Computed values

Formula & Space group & System & Method & Result \\
\hline
tetragonal K$_2$Ca$_2$PAs & P4mm & neutral H in an interstitial position (H$_\text{i}$), 24-atom simulation cell & DFT (LDA) & theoretical largest energy gap near the Fermi level 0.986 eV; theoretical E$_{gap}$ (HOMO-LUMO) 0.109 eV \\
rhombohedral Co$_2$AuSn$_4$ & R$\bar{3}$m & Cu substituting for Co (CuCo), substitution level 1/8 & DFT-PBEsol & substitutional energy 0.08 eV \\